First-principles data

| Crystal | Symmetry | Method | Remark | Result |
|---|---|---|---|---|
| Na₁₈Ca₂Mg₂₀RhBi₁₉ | P4 | r²SCAN+rVV10 | the magnetic order is undecided | largest atom-resolved magnetic moment 0.14 μB; spontaneous magnetization 0.01 T; spin polarization ratio at the Fermi energy (absolute value) 96 % |
| Sr₆NbO₈ | Fm3̄m | r2SCAN meta-GGA | - | largest atom-resolved magnetic moment 0.42 μB; spontaneous magnetization 0.00 T; min(E_non-FM) − EFM -10 meV per magnetic atom |
| V₂SiS₄ | Pnma | r²SCAN+rVV10 | - | largest atom-resolved magnetic moment 2.35 μB; spontaneous magnetization 0.00 T; min(E_non-FM) − EFM -40 meV per magnetic atom |
| CaMnSiH | P4/nmm | r2SCAN meta-GGA | the magnetic order is undecided | largest atom-resolved magnetic moment 2.57 μB; spontaneous magnetization 0.00 T; spin polarization ratio at the Fermi energy (absolute value) 0.00 %; min(E_non-FM) − EFM -1.7 meV per magnetic atom |